compound & space group & case & functional & remark & result \\
\hline
bixbyite yttrium oxide & - & point defect $\mathrm{Ru_{Y}}$, substitutional site 8a, coordination number 6 with O ligands, mean bond length at the site 2.28 Å & r2SCAN with HSE06 band edges & a charge may not be stable; the carriers may be the host's own; a further charge may be stable & most positive stable charge 4 e; lowest stable charge state -4 e \\
In-Ga-Zn oxide (amorphous, 5:1:3 metal atomic ratio) & - & Ga atom (bonded to 4 O; 3.78 Å from the defect) at an O vacancy holding one H (charge +1; as H on metal; the missing O was bonded to 3 In and 1 Zn; nearest metals Zn at 1.8 Å, In at 2.2 Å, In at 2.3 Å, In at 2.5 Å and In at 3.6 Å) & r²SCAN & such values missed their lab check; a learned potential made the glass & ⁷¹Ga quadrupole coupling constant (C_Q) 14.9 MHz; η$_{Q}$ 0.60 \\
GaMe3 adsorbed on bare Si(100), with buckled dimers (p(2×2)) & - & coverage 0.85 per nm², reacted: split into GaC2H6 (on Si) and CH3 (on Si), 1 Ga-C bond opened & RPBE-D3//r2SCAN+rVV10 & the same calculation in r2SCAN+rVV10 missed its lab check; other products may be lower & reactive adsorption energy from the gas (negative if exothermic) -2.55 eV \\
amorphous In-Ga-Zn oxide (In:Ga:Zn = 2:2:1) & - & In atom (bonded to 4 O at 1.99 to 2.12 Å), defect-free, quenched sample 8 & r²SCAN & such values missed their lab check, which had only other elements; a learned potential made the glass; the sign means little, as η is near 1 & quadrupole coupling constant C_Q of ¹¹⁵In -343 MHz; η$_{Q}$ 0.93 \\
Ir & Fm-3m & Re on Ir's site at the coherent twin boundary on (111) & r²SCAN & not checked against measurements; the reference site may not be converged & E$_{seg}$ at the site nearest the fault plane, negative for binding -0.094 eV \\
gas-phase reaction MoH2Cp2 → MoCp2 + H2 & - & - & transition-state theory on PBE0-D3(BJ)//ωB97M-V with Lindemann falloff & the same calculation in ωB97M-V missed its lab check on main-group rates; a bond opens before this saddle, over an unknown barrier; the products need a change of spin & upper-limit log10 k (k in s⁻¹) at 300 °C with 100 Pa of N$_{2}$ as bath gas 1.2 \\
nickel monosilicide & Pnma & diffusion of interstitial phosphorus, P on the Ni site with that atom kicked out in the ground state, along the fastest diffusion direction, [010], PH$_{3}$ and H$_{2}$ at 1 bar each, assuming a dilute solution and no compound formation & PBEsol + harmonic transition-state theory on rescaled r2SCAN geometries and vibrations & not checked against measurements; one saddle of the network is mostly a move of host atoms, with an assumed prefactor; reaching this path from the most stable site may cost more & log10 P (permeability in atoms/m/s, T = 100 °C) -29.8; log10 P (permeability in atoms/m/s, T = 400 °C) -6.5; log10 P (permeability in atoms/m/s, T = 800 °C) 4.4 \\
amorphous HfO2 between TiN(001) electrodes with 5.2 more O per nm² & - & O atom (bonded to 3 Hf at 1.98 to 2.31 Å; 4.9 Å from the defect's centre; 4.4 Å into the amorphous HfO2 from the electrode's outer plane) at an O vacancy (4.2 Å into the amorphous HfO2 from the electrode's outer plane) in a stack & r2SCAN ΔSCF & atoms' shifts narrowly missed their lab check; one small model of the interface; the stack has a lower, rebuilt form; includes a wider rearrangement of the stack; the oxide's binding energies are probably too high & O 1s CEBE (zero at E$_{F}$, scale calibrated to one measured line) 530.57 eV \\
amorphous SiOCN with 11% H (modelled as Si40O40N18C10H14) & - & reaction Si-C + H2 → Si-H + H-C of one molecule with one Si-C bond, at one 1.98 Å bond picked for a low product, with the attacked Si bonded to 3 O and 1 C, and the leaving C to 2 H and 2 Si at angles of 101°, 102° and 140° to the bond & transition-state theory on r2SCAN+rVV10 & not checked against measurements; the glass is a bond-switching model; other bonds change too; may be several orders of magnitude too high; no tunnelling or back reaction & base-10 logarithm of the unimolecular rate constant in s⁻¹ for reaction of the pre-reactive complex at 25 °C -26.6; common logarithm of the rate per bond in s⁻¹ at sorption equilibrium with 1 bar of gas at 25 °C -28.1 \\
attack by the O atom of aqueous NH$_{2}$OH on HfO$_{2}$ (modeled by the Hf(OH)$_{3}$-OHf(OH)$_{3}$ cluster) with rupture of the Hf–O bond & - & 3 additional explicit water molecules, 1 M etchant, pathway in which the metal first binds the incoming group & ωB97M-V/C-PCM//B3LYP-D4 & this method missed its lab check; includes the metal's uptake of water; the metal may hold too few waters; forms with a further bridge, which can be much lower, were left out & G(reactant complex) − G(separated reactants) at 25 °C -133.9 kJ/mol; ΔG$_{TS1}$ referenced to the separate reactants (Hf–O bond making and H transfer, T = 25 °C) -72.2 kJ/mol; Gibbs energy change at 25 °C from the separated reactants to the first intermediate (bond uncleaved, metal bearing a new group other than water) -118.9 kJ/mol; Gibbs energy ΔG of transition state 2 (transfer of hydrogen) relative to the infinitely separated reactants at 25 °C -99.7 kJ/mol; G(INT2) − G(separated reactants) at 25 °C (bond intact, new non-aqua ligand on the metal) -133.8 kJ/mol; Gibbs energy ΔG of the Hf–O bond-breaking transition state TS3 at 25 °C referenced to infinitely separated reactants -65.1 kJ/mol \\
wurtzite AlN & P63mc & interstitial Ar & DD-RSH-CAM & the carriers may be the host's own; a lower state may be missing; not converged with the cell's size; this method missed its lab check on levels & ZPL of the conduction-band-to-defect transition (initial charge state +1) 4.10 eV; d$_{FC}$ (electron capture, initial charge state +1) 1.28 eV; mean energy of the phonons coupled to electron capture by a center of charge +1 86 meV; lower bound on the HR factor for electron capture at charge +1 14.9; classical barrier for electron capture by multiphonon emission at a center of charge +1 1.54 eV; PL peak position for radiative electron capture by the +1 charge state 2.81 eV \\
neon–phosphorus neutral-atom pair in isolation & - & lowest-lying state found, central collision (b = 0), energy in the centre-of-mass frame & scalar-relativistic LDA & not checked against measurements & r$_{min}$ at 1000 eV 0.3487 Å; r$_{min}$ at 3000 eV 0.2142 Å \\
the gas-phase dissociative electron attachment e⁻ + ZrCl4(NH3) → ZrCl3(NH3)⁻ + Cl & - & - & r2SCAN-D4//ωB97X-D3(BJ) & not checked against measurements & thermochemical threshold at 0 K 4.00 eV \\
bixbyite indium oxide & - & point defect $\mathrm{Ti_{In}}$, C2 site of the In sublattice, net charge +1, 1x10^20 defects per cm^3, ignoring scattering by free electrons and holes & HSE06 (partly with r2SCAN force constants) + T-matrix and Boltzmann transport & the same calculation in r2SCAN missed its lab check on dopants that give free carriers; the defect's scattering is probably a little low & mode-averaged phonon-defect scattering rate at ν = 0.5 THz 0.013 ns⁻¹; mode-averaged phonon-defect scattering rate at ν = 1 THz 0.21 ns⁻¹; mode-averaged phonon-defect scattering rate at ν = 1.5 THz 1.1 ns⁻¹; mode-averaged phonon-defect scattering rate at ν = 2 THz 3.5 ns⁻¹; mode-averaged phonon-defect scattering rate at ν = 3 THz 26 ns⁻¹; mode-averaged phonon-defect scattering rate at ν = 4 THz 46 ns⁻¹ \\
gas-phase dissociation AlCl2(OEt) → AlCl2 + OEt & - & - & r2SCAN-D4//ωB97X-D3(BJ) & not checked against measurements; a structure keeps a stray imaginary mode & energy required to break the bond at T = 0 K 4.52 eV \\
a 3-atom Rh cluster on bare monoclinic HfO2(-111) & - & lowest form found, unreacted with the surface & GGA-PBEsol & the same calculation in r2SCAN+rVV10 missed its lab check; rests on an intact structure that is metastable against reacting with the surface & energy gain per atom on clustering of isolated adatoms (positive if clustering is favorable) 0.88 eV; energy to remove one atom from the cluster as an isolated adatom 0.99 eV \\